[PBEsol on HSE06 geometries] amorphous ZrO2 on amorphous Al2O3, O vacancy (charge +2; 5.6 Å into the amorphous ZrO2 from the interface; nearest its centre are O at 1.7 Å, Zr at 2.5 Å and O at 2.6 Å) in a stack (remark: atoms' shifts narrowly missed their lab check; one small model of the interface; includes a wider rearrangement of the stack): defect-induced initial-state O 1s core-level shift for one atom 3.6 Å from the defect center = 0.08 eV, defect-induced initial-state Zr 3d core-level shift for one atom 3.6 Å from the defect center = 0.12 eV, defect-induced initial-state O 1s core-level shift for one atom 3.7 Å from the defect center = 0.11 eV
[PBEsol on r2SCAN geometries] sandwich of m-phase HfO2(010) between molybdenum (110) slabs (oxygen content raised by 5.6 atoms per nm²), Ti on Hf's site (3.2 Å into the monoclinic HfO2(010) from the electrode's outer plane; nearest its centre are Ti at 0.0 Å, O at 1.9 Å and O at 1.9 Å) in a stack (remark: atoms' shifts narrowly missed their lab check; one small model of the interface): mean initial-state O 1s core-electron binding energy shift (ΔCEBE) induced by the defect on 2 atoms lying 1.9 Å from its centre = 0.15 eV, defect-induced initial-state O 1s core-level shift for one atom 2.0 Å from the defect center = -0.03 eV, initial-state ΔBE(O 1s) due to the defect (single atom, lower ΔBE of 2 site types 2.1 Å from defect center) = -0.09 eV, change in O 1s binding energy on introducing the defect (initial-state model, 2-atom average for the higher-valued of 2 kinds of site 2.1 Å from the defect centre) = 0.01 eV, defect-induced initial-state O 1s core-level shift for one atom 2.3 Å from the defect center = -0.14 eV, defect-induced initial-state Hf 4f core-level shift for one atom 3.2 Å from the defect center = -0.09 eV
[PBEsol on HSE06 geometries] orthorhombic Hf0.5Zr0.5O2(100) on amorphous SiO2, O vacancy with added 2 H (charge -2; 0.1 Å into the amorphous SiO2 from the interface; nearest its centre are Si at 1.0 Å, H at 1.4 Å and H at 1.5 Å) in a stack (remark: atoms' shifts narrowly missed their lab check; one small model of the interface; the alloy is an ordered stand-in): defect-induced initial-state O 1s core-level shift for one atom 2.7 Å from the defect center = -1.49 eV, defect-induced initial-state O 1s core-level shift for one atom 2.9 Å from the defect center = -0.22 eV, defect-induced initial-state Si 2p core-level shift for one atom 3.0 Å from the defect center = -0.73 eV, defect-induced initial-state O 1s core-level shift for one atom 3.1 Å from the defect center = -0.59 eV, defect-induced initial-state O 1s core-level shift for one atom 3.2 Å from the defect center = -0.39 eV, defect-induced initial-state O 1s core-level shift for one atom 3.4 Å from the defect center = -0.50 eV
[PBEsol on r2SCAN geometries] orthorhombic-phase Hf0.5Zr0.5O2 with TiN(111) top and bottom electrodes, interstitial H (1.8 Å into the orthorhombic Hf0.5Zr0.5O2 from the electrode's outer plane that the polarization points towards; nearest its centre are H at 0.0 Å, Ti at 1.8 Å and Zr at 2.0 Å) in a stack (remark: atoms' shifts narrowly missed their lab check; one small model of the interface; the stack's own moments are left out): initial-state ΔBE(O 1s) due to the defect (single atom, lower ΔBE of 2 site types 3.0 Å from defect center) = -0.59 eV, initial-state contribution to the defect-induced O 1s binding-energy shift ΔE_B of an individual atom 3.0 Å from the defect center (algebraically higher of 2 distinct shifts at that distance) = 0.00 eV, defect-induced initial-state Ti 2p core-level shift for one atom 3.1 Å from the defect center = 0.12 eV, defect-induced initial-state N 1s core-level shift for one atom 3.1 Å from the defect center = 0.00 eV, defect-induced initial-state Ti 2p core-level shift for one atom 3.3 Å from the defect center = -0.39 eV, defect-induced initial-state Hf 4f core-level shift for one atom 3.4 Å from the defect center = -0.11 eV
[PBEsol on HSE06 geometries] GeO2/Ge(111) stack, Ge dangling bond (backed by three Ge) (charge -1; 0.5 Å into the Ge from the interface; nearest its centre are Ge at 0.0 Å, Ge at 2.5 Å and Ge at 2.5 Å) in a stack (remark: atoms' shifts narrowly missed their lab check; one small model of the interface): defect-induced initial-state O 1s core-level shift for one atom 4.3 Å from the defect center = -0.23 eV
[PBEsol on HSE06 geometries] a-SiO2 on a-InGaZnO4, interstitial O (charge -2; 4.4 Å into the amorphous InGaZnO4 from the interface; nearest its centre are O at 0.0 Å, Ga at 1.9 Å and Ga at 1.9 Å) in a stack (remark: atoms' shifts narrowly missed their lab check; one small model of the interface; atoms move off their sites): defect-induced chemical shift of the oxygen 1s binding energy (initial state, one atom, highest value among 3 environments at 3.4 Å from the defect centre) = -0.22 eV, defect-induced initial-state Zn 2p core-level shift for one atom 3.5 Å from the defect center = -0.30 eV
[PBEsol on HSE06 geometries] Si4O5N2/Si(001) stack, Si dangling bond (backed by three Si, a model of the Pb1 centre) with P in place of the Si (charge 0; 0.9 Å into the Si from the interface; nearest its centre are P at 0.0 Å, Si at 2.2 Å and Si at 2.3 Å) in a stack (remark: atoms' shifts narrowly missed their lab check; one small model of the interface): defect-induced initial-state O 1s core-level shift for one atom 3.4 Å from the defect center = 0.05 eV, defect-induced initial-state O 1s core-level shift for one atom 3.5 Å from the defect center = -0.04 eV, defect-induced initial-state Si 2p core-level shift for one atom 3.6 Å from the defect center = -0.08 eV, defect-induced initial-state Si 2p core-level shift for one atom 3.7 Å from the defect center = -0.05 eV, defect-induced initial-state N 1s core-level shift for one atom 3.7 Å from the defect center = -0.05 eV, initial-state ΔBE(Si 2p) due to the defect (single atom, lower ΔBE of 2 site types 3.8 Å from defect center) = -0.02 eV
[PBEsol on HSE06 geometries] a-HfO2 on a-SiO2, O vacancy with added 2 F (charge 0; 0.5 Å into the amorphous HfO2 from the interface; nearest its centre are Hf at 1.3 Å, O at 1.4 Å and F at 1.8 Å) in a stack (remark: atoms' shifts narrowly missed their lab check; one small model of the interface; includes a wider rearrangement of the stack): defect-induced initial-state O 1s core-level shift for one atom 4.5 Å from the defect center = 0.09 eV, defect-induced initial-state O 1s core-level shift for one atom 4.7 Å from the defect center = 0.40 eV, defect-induced initial-state O 1s core-level shift for one atom 5.0 Å from the defect center = 0.05 eV, defect-induced initial-state O 1s core-level shift for one atom 5.1 Å from the defect center = 0.16 eV, defect-induced initial-state Si 2p core-level shift for one atom 5.4 Å from the defect center = 0.26 eV, defect-induced initial-state Hf 4f core-level shift for one atom 5.5 Å from the defect center = 0.64 eV
[PBEsol on HSE06 geometries] amorphous HfO2 on amorphous InGaZnO4, interstitial H (charge +1; 4.0 Å into the amorphous InGaZnO4 from the interface; nearest its centre are H at 0.0 Å, O at 1.0 Å and O at 1.5 Å) in a stack (remark: atoms' shifts narrowly missed their lab check; one small model of the interface): defect-induced initial-state O 1s core-level shift for one atom 2.9 Å from the defect center = 0.23 eV, defect-induced initial-state O 1s core-level shift for one atom 3.2 Å from the defect center = 0.35 eV, defect-induced initial-state In 3d core-level shift for one atom 3.2 Å from the defect center = 0.22 eV, mean initial-state O 1s core-level shift (CLS) in binding energy due to the defect for 2 atoms at 3.3 Å from its centre (lower in value of 2 inequivalent sets there) = 0.15 eV, initial-state contribution to the defect-induced O 1s binding-energy shift ΔE_B of an individual atom 3.3 Å from the defect center (algebraically higher of 2 distinct shifts at that distance) = 0.29 eV, defect-induced initial-state In 3d core-level shift for one atom 3.4 Å from the defect center = 0.32 eV
[PBEsol on HSE06 geometries] HfO2 on GaN(0001), N dangling bond (backed by three Ga) (charge -1; 0.9 Å into the GaN from the interface at the N face (000-1) of GaN; nearest its centre are N at 0.0 Å, Ga at 1.9 Å and Ga at 1.9 Å) in a stack (remark: atoms' shifts narrowly missed their lab check; one small model of the interface): mean initial-state O 1s core-electron binding energy shift (ΔCEBE) induced by the defect on 3 atoms lying 3.1 Å from its centre = -0.24 eV, mean initial-state N 1s core-level shift (CLS) in binding energy due to the defect for 2 atoms at 3.2 Å from its centre (lower in value of 2 inequivalent sets there) = -0.32 eV, change in N 1s binding energy on introducing the defect (initial-state model, 3-atom average for the higher-valued of 2 kinds of site 3.2 Å from the defect centre) = -0.24 eV, defect-induced initial-state Ga 2p core-level shift for one atom 3.2 Å from the defect center = -0.27 eV, defect-induced initial-state N 1s core-level shift for one atom 3.3 Å from the defect center = -0.12 eV
[PBEsol on HSE06 geometries] HfO2/SiO2 on Si(110), O vacancy (charge 0; 0.9 Å into the amorphous HfO2 from the SiO2/HfO2 interface nearest the channel's upper face; nearest its centre are Hf at 1.9 Å, Hf at 2.1 Å and Hf at 2.1 Å) in a stack (remark: atoms' shifts narrowly missed their lab check; one small model of the interface): defect-induced initial-state O 1s core-level shift for one atom 3.6 Å from the defect center = -0.03 eV, defect-induced initial-state O 1s core-level shift for one atom 3.7 Å from the defect center = -0.04 eV
[PBEsol on HSE06 geometries] a-Al2O3 on a-In3GaZn2O8, In vacancy with added H (charge 0; 1.7 Å into the amorphous In3GaZn2O8 from the interface; nearest its centre are H at 0.6 Å, O at 1.4 Å and O at 1.6 Å) in a stack (remark: atoms' shifts narrowly missed their lab check; one small model of the interface): defect-induced initial-state O 1s core-level shift for one atom 1.4 Å from the defect center = 0.60 eV, defect-induced initial-state O 1s core-level shift for one atom 1.6 Å from the defect center = 1.68 eV, defect-induced initial-state O 1s core-level shift for one atom 2.1 Å from the defect center = 0.94 eV, defect-induced initial-state O 1s core-level shift for one atom 2.5 Å from the defect center = -0.81 eV, defect-induced initial-state O 1s core-level shift for one atom 2.6 Å from the defect center = -0.60 eV, defect-induced initial-state In 3d core-level shift for one atom 2.7 Å from the defect center = -0.03 eV
[PBEsol on HSE06+D3(BJ) geometries] a-HfO2 on monolayer WSe2, interstitial H (charge -1; 6.6 Å into the amorphous HfO2 from the interface; nearest its centre are H at 0.0 Å, Hf at 1.9 Å and Hf at 2.0 Å) in a stack (remark: atoms' shifts narrowly missed their lab check; one small model of the interface; includes a wider rearrangement of the stack): defect-induced initial-state O 1s core-level shift for one atom 3.7 Å from the defect center = -0.02 eV, defect-induced initial-state O 1s core-level shift for one atom 3.8 Å from the defect center = -0.10 eV
[PBEsol on HSE06 geometries] Al0.25Ga0.75N(0001) with an overlayer of Al2O3, interstitial H (charge +1; 4.9 Å into the amorphous Al2O3 from the interface at the N face (000-1) of Al0.25Ga0.75N; nearest its centre are H at 0.0 Å, O at 1.0 Å and O at 1.6 Å) in a stack (remark: atoms' shifts narrowly missed their lab check; one small model of the interface; the glass has partly ordered): defect-induced initial-state O 1s core-level shift for one atom 3.0 Å from the defect center = 0.33 eV, defect-induced initial-state Al 2p core-level shift for one atom 3.2 Å from the defect center = 0.32 eV, initial-state ΔBE(O 1s) due to the defect (single atom, lower ΔBE of 2 site types 3.2 Å from defect center) = 0.36 eV, initial-state contribution to the defect-induced O 1s binding-energy shift ΔE_B of an individual atom 3.2 Å from the defect center (algebraically higher of 2 distinct shifts at that distance) = 0.46 eV
[PBEsol on HSE06 geometries] a-HfO2 on a-In2O3, O vacancy with 2 La in place of 2 Hf beside it (charge +2; 1.5 Å into the amorphous HfO2 from the interface; nearest its centre are La at 1.7 Å, La at 1.7 Å and O at 2.1 Å) in a stack (remark: atoms' shifts narrowly missed their lab check; one small model of the interface; includes a wider rearrangement of the stack): defect-induced initial-state O 1s core-level shift for one atom 2.1 Å from the defect center = -0.36 eV, defect-induced initial-state O 1s core-level shift for one atom 2.2 Å from the defect center = 0.47 eV, defect-induced initial-state O 1s core-level shift for one atom 2.4 Å from the defect center = -0.06 eV, defect-induced initial-state O 1s core-level shift for one atom 2.9 Å from the defect center = -0.01 eV, defect-induced initial-state O 1s core-level shift for one atom 3.0 Å from the defect center = 0.75 eV, defect-induced initial-state O 1s core-level shift for one atom 3.1 Å from the defect center = 0.41 eV